DFT results

Calculations on an O atom (bonded to 2 In and 1 Zn; 3.41 Å from the defect) at an O vacancy (charge 0; the missing O was bonded to 2 Ga and 2 Zn; nearest metals Ga at 1.5 Å, Zn at 1.8 Å, Zn at 1.9 Å, Ga at 2.4 Å and Zn at 3.5 Å) in amorphous InGaZnO4 (cooled at 3 K/ps) with r²SCAN (remark: such values missed their lab check; a learned potential made the glass) yield a nuclear quadrupole coupling constant C_Q of ¹⁷O of 4.85 MHz and a quadrupolar asymmetry parameter η_Q of 0.52.

Calculations on an O atom (bonded to 4 Zn; 2.77 Å from the defect) at interstitial H (charge -1; as H on metal; nearest metals Zn at 1.8 Å, In at 1.9 Å, Zn at 3.0 Å, Zn at 3.1 Å and In at 3.2 Å) in amorphous In-Ga-Zn oxide (In:Ga:Zn = 4:2:3) with HSE06 on r2SCAN geometries (remark: such values missed their lab check; a learned potential made the glass; usually not the lowest form at this charge) yield a nuclear quadrupole coupling constant C_Q of ¹⁷O of 2.77 MHz.

With r2SCAN with semicore states, we obtain for an O atom (bonded to 2 Ga and 1 Zn at 1.84 to 2.02 Å) in a-InGaZnO (In:Ga:Zn = 1:1:4) (defect-free, melt-quenched sample 4) (remark: such values missed their lab check; a learned potential made the glass) a nuclear quadrupole coupling constant C_Q of ¹⁷O of 3.72 MHz.

With HSE06 on r2SCAN geometries, we obtain for an O atom (neighbours Ga at 1.84 Å (which has 3 O), Ga at 1.89 Å (4 O), Ga at 2.04 Å (6 O); 2.95 Å from the defect) at an O vacancy holding one H (charge +1; as H on metal; the missing O was bonded to 1 In and 2 Ga; nearest metals Ga at 1.7 Å, In at 2.0 Å, Ga at 2.8 Å, Ga at 2.9 Å and Ga at 3.3 Å) in a-InGaZnO (In:Ga:Zn = 2:3:1) (remark: such values missed their lab check; a learned potential made the glass) a nuclear quadrupole coupling constant C_Q of ¹⁷O of 5.62 MHz and a quadrupolar asymmetry parameter η_Q of 0.27.

Calculations on an O atom (bonded to 3 Zn at 1.84 to 1.93 Å) in amorphous Ga-Zn-O with Ga:Zn = 1:5 (defect-free, melt-quenched sample 2) with r2SCAN with semicore states (remark: such values missed their lab check; a learned potential made the glass) yield a nuclear quadrupole coupling constant C_Q of ¹⁷O of 4.45 MHz.

With LAK on r2SCAN geometries, we obtain for an O atom (bonded to 3 Ga at 1.91 to 1.95 Å) in amorphous Ga2O3 (defect-free, quenched sample 3) (remark: such values missed their lab check; a learned potential made the glass; the sign means little, as η is near 1) a nuclear quadrupole coupling constant C_Q of ¹⁷O of 3.90 MHz.

With LAK on r2SCAN geometries, we obtain for an O atom (bonded to 2 In and 1 Zn at 1.90 to 2.08 Å) in a-InGaZnO (In:Ga:Zn = 1:3:6) (defect-free, melt-quenched sample 1) (remark: such values missed their lab check; a learned potential made the glass; the sign means little, as η is near 1) a nuclear quadrupole coupling constant C_Q of ¹⁷O of 4.19 MHz.

Calculations on an O atom (bonded to 4 In at 2.09 to 2.25 Å) in a-InGaZnO (In:Ga:Zn = 5:1:3) (defect-free, melt-quenched sample 1) with r2SCAN with semicore states (remark: such values missed their lab check; a learned potential made the glass) yield a nuclear quadrupole coupling constant C_Q of ¹⁷O of -1.88 MHz.

Calculations on an O atom (bonded to 4 In at 2.19 to 2.36 Å) in a-InGaZnO (In:Ga:Zn = 10:1:1) (defect-free, melt-quenched sample 3) with r2SCAN with semicore states (remark: such values missed their lab check; a learned potential made the glass) yield a nuclear quadrupole coupling constant C_Q of ¹⁷O of -1.48 MHz.

Calculations on an O atom (bonded to 1 In and 3 Ga; 2.64 Å from the defect) at an O vacancy holding one H (charge -1; as H on metal; the missing O was bonded to 1 In and 3 Ga; nearest metals In at 2.0 Å, Ga at 2.1 Å, Ga at 2.2 Å, Ga at 2.4 Å and Ga at 3.2 Å) in amorphous In-Ga-O with In:Ga = 1:2 with r²SCAN (remark: such values missed their lab check; a learned potential made the glass; metals trap two of the electrons, and in HSE06 such forms are almost never as stable as charge +1) yield a nuclear quadrupole coupling constant C_Q of ¹⁷O of 4.03 MHz and a quadrupolar asymmetry parameter η_Q of 0.49.

Calculations on an O atom (bonded to 1 In and 2 Ga; 3.84 Å from the defect) at an O vacancy holding one H (charge +1; as H on metal; the missing O was bonded to 3 Ga; nearest metals Ga at 1.8 Å, Ga at 2.0 Å, Ga at 2.1 Å, Ga at 2.8 Å and Ga at 3.4 Å) in a-InGaZnO (In:Ga:Zn = 1:4:1) with HSE06 on r2SCAN geometries (remark: such values missed their lab check; a learned potential made the glass) yield a nuclear quadrupole coupling constant C_Q of ¹⁷O of 4.24 MHz.

Calculations on an O atom (bonded to 2 In and 1 Zn; 3.14 Å from the defect) at an O vacancy holding two H (charge +2; as one H on metal and a hydroxyl; the missing O was bonded to 3 In; nearest metals In at 2.1 Å, In at 2.2 Å, In at 2.9 Å, Zn at 3.5 Å and In at 3.6 Å) in amorphous In-Zn-O with In:Zn = 1:5 with HSE06 on r2SCAN geometries (remark: such values missed their lab check; a learned potential made the glass) yield a nuclear quadrupole coupling constant C_Q of ¹⁷O of 5.58 MHz.

Calculations on an O atom (bonded to 1 In and 2 Ga; 3.69 Å from the defect) at an O vacancy holding one H (charge +1; as H on metal; the missing O was bonded to 3 Ga; nearest metals Ga at 1.8 Å, Ga at 2.2 Å, Ga at 2.3 Å, Ga at 2.8 Å and Ga at 3.4 Å) in amorphous In-Ga oxide (In:Ga = 1:5) with HSE06 on r2SCAN geometries (remark: such values missed their lab check; a learned potential made the glass) yield a nuclear quadrupole coupling constant C_Q of ¹⁷O of 4.89 MHz.

Calculations on an O atom (bonded to 2 In and 2 Zn; 3.76 Å from the defect) at interstitial H (charge -1; as a hydroxyl; nearest metals Zn at 2.5 Å, Zn at 2.5 Å, In at 2.5 Å, Zn at 2.6 Å and Zn at 2.8 Å) in amorphous In-Zn-O with In:Zn = 1:2 with HSE06 on r2SCAN geometries (remark: such values missed their lab check; a learned potential made the glass; metals trap two of the electrons, and in HSE06 such forms are almost never as stable as charge +1) yield a nuclear quadrupole coupling constant C_Q of ¹⁷O of 2.90 MHz.

With r2SCAN with semicore states, we obtain for an O atom (bonded to 3 In and 1 Ga at 1.87 to 2.30 Å) in amorphous In-Ga-O with In:Ga = 1:1 (defect-free, melt-quenched sample 1) (remark: such values missed their lab check; a learned potential made the glass) a nuclear quadrupole coupling constant C_Q of ¹⁷O of -1.80 MHz.

With r2SCAN with semicore states, we obtain for an O atom (bonded to 2 In and 1 Ga at 1.83 to 2.16 Å) (the lower in coupling of 2 such) in amorphous In-Ga-Zn oxide (In:Ga:Zn = 2:1:1) (defect-free, quenched sample 5) (remark: such values missed their lab check; a learned potential made the glass) a nuclear quadrupole coupling constant C_Q of ¹⁷O of 5.05 MHz.